Calculated properties

B1 MgO, Au_{Mg} center, charge 0, spin 1/2, about D4h symmetry, nucleus: Mg with 6 O at 2.09 to 2.12 Å, 2.99 Å from the atom with the most spin, mean of 4 alike by PBEsol on HSE06 geometries => quadrupole coupling eQVzz/h of ²⁵Mg 1.28 MHz, net spin on the atom (in its Voronoi cell) -0.002 electrons